Simulation summary

monoclinic hafnium(IV) oxide [P21/c], Nb on the Hf site neighboring a vacant O site, charge 0, spin 1/2, on the O site with 4 Hf at a mean 2.20 Å, about C1 symmetry, nucleus: Nb with 6 O at 2.04 to 2.24 Å, part of the defect and with the most spin; r2SCAN on HSE06 geometries; atomic spin population (Voronoi partitioning): 0.763 electrons
4H-carborundum [P63mc], B on the C site neighboring Be on the Si site, 4H polytype, charge -2, spin 1/2, on the hexagonal site of Si and the quasi-cubic site of C, about Cs symmetry, nucleus: Si with 3 C at 1.89 to 1.91 Å and 1 B at 1.91 Å, 1.91 Å from the atom with the most spin, mean of 2 alike; HSE06; atomic spin population (Voronoi partitioning): 0.020 electrons; PAW-sphere s spin population of the atom: -0.002 electrons; p-projected spin magnetization within the atom's PAW sphere: -0.002 electrons; atomic d spin population ρd (PAW sphere): 0.009 electrons
elemental silicon, substitutional Au neighboring substitutional Ga, charge 0, spin 1, about C3v symmetry, nucleus: Si with 3 Si at 2.34 to 2.37 Å and 1 Ga at 2.39 Å, 4.01 Å from the atom with the most spin, mean of 3 alike; HSE06 (remark: the ground state is unsure); atomic spin population (Voronoi partitioning): 0.026 electrons; PAW-sphere s spin population of the atom: 0.002 electrons; p-projected spin magnetization within the atom's PAW sphere: 0.012 electrons
monoclinic zirconium(IV) oxide, F on the O site neighboring N on the O site, charge -1, spin 1/2, on the O site with 4 Zr at a mean 2.21 Å and the O site with 3 Zr at a mean 2.09 Å, about C1 symmetry, nucleus: Zr with 7 O at 2.06 to 2.30 Å, 5.7 Å from the atom with the most spin; HSE06; atomic spin population (Voronoi partitioning): 0.010 electrons; PAW-sphere s spin population of the atom: 0.002 electrons; atomic d spin population ρd (PAW sphere): 0.007 electrons